Computed values

[PBE0-D3(BJ)/SMD//B3LYP-D4] aqueous cleavage of the Si-Ge bond of Si(OSiH3)3-GeH3 (a cluster model of SiGe under its native oxide) by HF, 3 extra explicit H2O, [etchant] = 1 M, associative pathway (remark: this method missed its lab check; a structure keeps a stray imaginary mode): relative free energy of the bond-cleaved second intermediate bearing a new group on its center (25 °C, sum of isolated reactants set to zero) = 43.0 kJ/mol
[PBE0-D3(BJ)/SMD//B3LYP-D4] Si–N bond cleavage in SiF3-NHSiH3 (silicon nitride cluster model) via acid hydrolysis with aqueous H3O⁺, 3 extra explicit H2O, [etchant] = 1 M, associative pathway (remark: this method missed its lab check; a structure keeps a stray imaginary mode; probably too high, as the hydronium must stay beside the bond): G(INT2, adduct) − G(separated reactants) at 25 °C = 5.0 kJ/mol